DFT results

Calculations on BaYB12 (space group P4/mmm) with r2SCAN+rVV10 yield a density of states within about 0.4 eV of the Fermi level of 0.067 states/eV per atom.
Calculations on Br replacing S (next to 2 Mo and 1 Ta) in orthorhombic Ta$_{2}$NbMoS$_{8}$ (space group Pmm2) (on 1 of 16 sublattice sites) with r2SCAN yield a density of states within about 0.4 eV of the Fermi level of 0.421 states/eV per atom.
With LDA, we obtain for orthorhombic Ba$_{2}$Mg$_{6}$Si$_{2}$Ge (space group Amm2) a density of states within about 0.4 eV of the Fermi level of 0.395 states/eV per atom.
With PBEsol, we obtain for tetragonal LaZnAl$_{2}$Si (space group I4mm) a density of states within about 0.4 eV of the Fermi level of 0.455 states/eV per atom.
Calculations on Y4InSe3 (space group I4/mmm) with PBEsol yield a density of states within about 0.4 eV of the Fermi level of 0.308 states/eV per atom, a shear modulus (Hill average) of 41.41 GPa, a Young's modulus (Hill average) of 104.8 GPa, an elastic constant C11 of 183.9 GPa, an elastic constant C12 of 20.80 GPa and an elastic constant C13 of 18.37 GPa.
With r2SCAN+SOC, we obtain for Ta4NbMo3 (space group Pmmm) a density of states within about 0.4 eV of the Fermi level of 0.906 states/eV per atom.
Calculations on orthorhombic Zr$_{6}$N$_{2}$O (space group Pnnm) with HSE06 yield a density of states within about 0.4 eV of the Fermi level of 0.513 states/eV per atom.
With r2SCAN, we obtain for Al substituting for As (site 2 of 2) in La6GeAs3S2 (space group P-1) (1 in 9) a density of states within about 0.4 eV of the Fermi level of 0.339 states/eV per atom.
Calculations on a neutral Al vacancy in tetragonal Co$_{2}$AlGe (space group P4/mmm) (32-atom host supercell) with PBEsol yield a density of states within about 0.4 eV of the Fermi level of 0.536 states/eV per atom.
Calculations on Zn substituting for Al (site 3 of 3) in BaSc4Al5 (space group P4/mmm) (1 in 20) with r2SCAN yield a density of states within about 0.4 eV of the Fermi level of 0.552 states/eV per atom.
Calculations on P replacing S (site 4 of 7) in trigonal Hf$_{3}$ZrS$_{7}$Te (space group P3m1) (on 1 of 28 sublattice sites) with rVV10 yield a density of states within about 0.4 eV of the Fermi level of 0.191 states/eV per atom.
With r2SCAN, we obtain for monoclinic La$_{4}$Pt$_{3}$AuGe$_{8}$ (space group Cm) (remark: doubtful) a density of states within about 0.4 eV of the Fermi level of 0.338 states/eV per atom.